Formula, Symmetry, System, Functional, Remark, Defect formation energy [eV]
Ca3Au8Sn3, P-1, "neutral Au vacancy (10-fold site), 28-atom cell, from the pure elements", r2SCAN, -, 0.66
Sn3InTi12, #47, "neutral tin vacancy (site 1 of 2), 32-atom cell, from the pure elements", OFR2, doubtful: it includes the strain energy of another functional's geometry, 4.44
ZrRuAu2, P4/mmm, "neutral Ru vacancy, 32-atom cell, from the pure elements", PBEsol, -, 1.54
K2As3, #69, "neutral potassium vacancy (10-fold site), 30-atom cell, K-rich", PET-OMat-S+D3(BJ) (machine-learned potential), -, 1.93
Rh4PtGa5, P4/mmm, "neutral C interstitial, 40-atom cell, from the pure elements", r2SCAN, -, 3.06
KGeH3, #31, "neutral hydrogen vacancy (site 2 of 2), 40-atom cell, from the pure elements", PBEsol, -, 0.98
SrTcO3, Imma, "neutral O vacancy (4-fold site), 30-atom cell, from the pure elements", MACE-MPA-0 (machine-learned potential), -, 4.55
CuBa2GeSi2, #69, "neutral germanium vacancy, 24-atom cell, from the pure elements", r²SCAN+SOC, doubtful: it includes the strain energy of another functional's geometry, 2.29
TiW2Si2C5, #156, "neutral silicon vacancy (site 1 of 2), 40-atom cell, from the pure elements", HSE06, doubtful: it includes the strain energy of another functional's geometry, 4.67
LaFeAl11, P-1, "neutral La interstitial, 26-atom cell, from the pure elements", PET-MAD-S 1.6 (machine-learned potential), -, 4.48
Ta3CrTi2C6, #12, "neutral tantalum vacancy (site 1 of 2), 24-atom cell, from the pure elements", HSE06, doubtful: it includes the strain energy of another functional's geometry, 7.25
Zn2Zr3Sc2, #160, "neutral zinc vacancy (next to 6 Sc, 3 Zn and 2 Zr), 28-atom cell, from the pure elements", HSE06, doubtful: it includes the strain energy of another functional's geometry, 2.21